Computed values

We ran r2SCAN+rVV10 on Ir_2 supported on Si(100)(2×1)-Cl, two Cl per dimer (one on each dimer atom) (lowest form found, including any reaction with the surface) (remark: an atom lies within the surface; the lowest form lies wholly beneath the top layer; it reacts with the surface, and a lower structure may well be missing) and found that its overall charge state of the cluster from Bader charge analysis is -3.35 e and its cluster–support adhesion energy, E_adh (gas-phase cluster fixed in the adsorbed geometry as reference, positive for binding) is 11.73 eV.